Q: What does r²SCAN+rVV10 give for YSc2In2N5 (Cm, #8)?
A: The harmonic average of the effective mass of holes over crystal directions is 0.557 m0.

In the lab, GeTe (R3m) shows a hole mass of 0.3 m_e (2e+20 carriers per cm³, density-of-states).
Task: estimate the r2SCAN meta-GGA result for GeTe (germanium telluride) (P6_3/mmc, #194) (remark: doubtful: the gap is so narrow that the bands may be inverted).
Answer: harmonic average of the effective mass of holes over crystal directions 0.051 m0